First-principles data

Within optB88-vdW//rev-vdW-DF2, the formation of 2 O* from surface-bound O<sub>2</sub> on the (211) facet of Rh with CH<sub>2</sub>CHCH<sub>2</sub> already adsorbed at an areal density of 2.8 nm⁻² (cell cross-section 1.07 nm^2) (remark: the same calculation in rev-vdW-DF2 missed its lab check on clean surfaces' barriers) is found to have a forward activation barrier from the adsorbed reactant of 0.24 eV and a coverage-induced shift of the transition-state energy from its clean-surface value, both relative to the gas phase of 0.28 eV.